According to r2SCAN meta-GGA, a substitutional sulfur impurity at the nitrogen site in Li2CN2 (lithium cyanamide) [I4/mmm, no. 139] (1 in 18) (remark: doubtful: the moment doesn't fit the electron count, so bands are partly filled on this k-mesh) has a total spin moment ms of the cell of 0.883 Bohr magnetons and a maximum atom-resolved spin moment of 0.273 Bohr magnetons. At the DFT (PBE) level, B substituting for C in Si2CO6 [C2] (1 in 4) (remark: doubtful: the run may have ended in a false, metastable or unconverged electronic or spin state) shows a total spin moment ms of the cell of 0.000 Bohr magnetons and a maximum atom-resolved spin moment of 0.000 Bohr magnetons. At the PBEsol+D3 level, a neutral zinc vacancy defect (site 1 of 8) in ZnS (zinc sulphide) [P3m1, no. 156] (48-atom cell) (remark: doubtful: the moment doesn't fit the electron count, so bands are partly filled on this k-mesh) shows a total spin moment ms of the cell of 0.892 Bohr magnetons and a maximum atom-resolved spin moment of 0.191 Bohr magnetons. According to r2SCAN meta-GGA, a substitutional sulfur impurity at the iodine site in Cs2 F1 I1 [P4/mbm, no. 127] (1 in 8) has a total spin moment ms of the cell of 0.999 Bohr magnetons and a maximum atom-resolved spin moment of 0.505 Bohr magnetons. According to HSE06@PBE, Nb substituting for Mo in a sheet of ZrMo2O8 (25% Nb) has a total spin moment ms of the cell of 1 Bohr magnetons. At the DFT (PBEsol) level, a neutral antimony vacancy defect in Au3 Sb4 Y3 [I-43d, no. 220] (40-atom cell) (remark: doubtful: the moment doesn't fit the electron count, so bands are partly filled on this k-mesh) shows a total spin moment ms of the cell of 0.873 Bohr magnetons and a maximum atom-resolved spin moment of 0.038 Bohr magnetons. According to DFT (PBE), a substitutional fluorine impurity at the oxygen site (6-fold site) in O6 Ru1 Sr2 Ti1 [I4/m, no. 87] (16.7% F) has a total spin moment ms of the cell of 0.966 Bohr magnetons and a maximum atom-resolved spin moment of 0.825 Bohr magnetons. According to DFT (PBEsol), a substitutional iron impurity at the germanium site in ZnGeN2 (zinc germanium nitride) [P3m1, no. 156] (1 in 9) (remark: doubtful: the moment doesn't fit the electron count, so bands are partly filled on this k-mesh) has a total spin moment ms of the cell of 4.267 Bohr magnetons and a maximum atom-resolved spin moment of 3.513 Bohr magnetons. At the DFT (PBE) level, a neutral zinc antisite on the tellurium site in zincblende zinc telluride (32-atom cell) shows a total spin moment ms of the cell of 2 Bohr magnetons and a maximum atom-resolved spin moment of 0.190 Bohr magnetons. At the DFT (PBEsol) level, a substitutional selenium impurity at the antimony site in Ca1 Li1 Sb1 [P4/nmm, no. 129] (under +1% of biaxial strain in the (001) plane (on the ordered crystal's own axes), 1 in 8) (remark: doubtful: the moment doesn't fit the electron count, so bands are partly filled on this k-mesh) shows a total spin moment ms of the cell of 0.553 Bohr magnetons and a maximum atom-resolved spin moment of 0.023 Bohr magnetons. At the DFT-LDA level, a neutral Mg vacancy in CaMg3O8 [R-3] (24-atom cell) shows a total spin moment ms of the cell of 2 Bohr magnetons and a maximum atom-resolved spin moment of 0.243 Bohr magnetons. According to revTPSS, Si substituting for Ga in zinc-blende GaP [F-43m] (25% Si) (remark: doubtful) has a total spin moment ms of the cell of 0.086 Bohr magnetons and a maximum atom-resolved spin moment of 0.008 Bohr magnetons. According to r2SCAN meta-GGA, a neutral hafnium vacancy defect in Ba3 Hf2 O9 Zr1 [P4/mmm, no. 123] (30-atom cell) has a total spin moment ms of the cell of 3.905 Bohr magnetons and a maximum atom-resolved spin moment of 0.528 Bohr magnetons. According to B3LYP, a substitutional arsenic impurity at the silicon site in Ca1 Si1 Sr1 [Pnma, no. 62] (25% As) (remark: doubtful) has a total spin moment ms of the cell of 0.167 Bohr magnetons and a maximum atom-resolved spin moment of 0.010 Bohr magnetons. According to DFT-LDA, Cl substituting for Se (next to 3 Sc) in Pb2Sc2Se5 [P-3m1] (1 in 20) (remark: doubtful) has a total spin moment ms of the cell of 0.000 Bohr magnetons and a maximum atom-resolved spin moment of 0.000 Bohr magnetons. According to DFT (PBE), a substitutional iron impurity at the molybdenum site in Mo1 S4 W1 [P-6m2, no. 187] (1 in 4) (remark: doubtful) has a total spin moment ms of the cell of 2 Bohr magnetons.